Simulation summary

crystal  symmetry  functional  remark  formation energy [eV/atom]
Al$_3$As$_2$CuTe$_2$  P$\bar{4}$m2  SCAN+rVV10  -  -0.5
AgNb$_4$Ru$_5$  C2/m  BEEF-vdW  -  -0.1
Cu2H4KRb  F-43m  r²SCAN  -  -0.1
Mo4Rh8Co3Ir  Cm  r²SCAN  -  -0.2
CGaNbTa  Pm  PET-MAD-S 1.6 (machine-learned potential)  -  -0.6
BaHgZn$_2$  R3m  r²SCAN  -  -0.3
AlCoNiSi$_2$  Pm  HSE  doubtful: it includes the strain energy of another functional's geometry  -0.4
SrPd2Si2  P4/nmm  PET-MAD-S 1.6 (machine-learned potential)  -  -0.7
Co$_3$Cu$_2$Pt  Amm2  MACE-MPA-0 (machine-learned potential)  -  0.0
Sr4ZnCdPb4O2S12  P-4  MACE-MPA-0 (machine-learned potential)  -  -1.0
Ge$_9$Si$_2$Sn  P$\bar{4}$m2  r²SCAN  -  0.0
AlLa$_2$O$_2$  I4/mmm  HSE  -  -2.3
NbSe$_6$W$_2$  Cm  mBEEF  doubtful: it includes the strain energy of another functional's geometry  -0.6
ErN4Ti3  P63/mmc  r²SCAN  -  -1.9
Al$_3$Cu$_2$Pt  P4/mmm  r²SCAN  -  -0.5
Hf$_2$SSe$_5$Ta  Cm  MACE-MPA-0 (machine-learned potential)  doubtful: it includes the strain energy of another functional's geometry  -1.2
LiO$_5$PV  C2/m  revTPSS  doubtful: it includes the strain energy of another functional's geometry  -2.3
Nb3WFe2  P4/mmm  MACE-MPA-0 (machine-learned potential)  -  0.0
Cu$_4$GeHg$_2$S$_8$Sn  Amm2  GGA-PBEsol  -  -0.3
K2Li2HfTe4  C2/m  r²SCAN  -  -1.2
LuAl2CNO  R-3m  vdW-DF-cx  doubtful: it includes the strain energy of another functional's geometry  -1.7
Ba$_2$Br$_6$KTl  R3  HSE  -  -2.1
HgSn3TeSe3  Amm2  WC  doubtful: it includes the strain energy of another functional's geometry  -0.3
As$_5$Ga$_4$In  Cm  LDA  doubtful: it includes the strain energy of another functional's geometry  -0.3
LiMoZr$_2$  P4/mmm  TM  doubtful: it relaxed to a cell whose proportions differ from the given one's by over 8%  0.1
MoNi2Zn  P4/mmm  RPA@r2SCAN  -  -0.1
CaNi$_4$Sb$_2$  R$\bar{3}$m  MS1  doubtful: it includes the strain energy of another functional's geometry  -0.4
C$_{10}$H$_{10}$I$_4$N$_2$Pt  C2/m  PET-MAD-S 1.6+D3(BJ) (machine-learned potential)  -  -0.2
Mg2AuInS4  I-42m  LDA  doubtful: it includes the strain energy of another functional's geometry  -0.9
AgAuGa$_2$La  P4/nmm  HSE  -  -0.6
CSi$_6$Ti$_{10}$  P$\bar{3}$1m  PET-OMat-S (machine-learned potential)  -  -0.8
MnFe2PtNi4  P4/mmm  MACE-MPA-0 (machine-learned potential)  -  -0.1